Simulation summary

We ran optB88-vdW on TiVGe2Si2 (space group C2, no. 5) and found that its formation energy is -0.19 eV/atom.
When MnFe2Co (space group Pmmm, no. 47) is calculated with PBE, the formation energy is 0.02 eV/atom.
We ran r2SCAN on Nb4TaN5 (space group I4/mmm) and found that its formation energy is -1.11 eV/atom.
When CsAu2Br3 (space group Cmcm, no. 63) is calculated with optB88-vdW (remark: doubtful: it includes the strain energy of another functional's geometry), the formation energy is -0.79 eV/atom.
We ran PET-OMat-S (machine-learned potential) on LiVNCl (space group P-6m2, no. 187) and found that its formation energy is -0.73 eV/atom.
When CuPt-ordered In2AsSb (space group R3m) is calculated with PBE, the formation energy is -0.16 eV/atom.
When Ba2PbHfO6 (space group P4/mmm, no. 123) is calculated with r2SCAN (remark: doubtful: it includes the strain energy of another functional's geometry), the formation energy is -2.82 eV/atom.
When Ho2GdOsNi (space group C2/m, no. 12) is calculated with PBE+U, the formation energy is -0.26 eV/atom.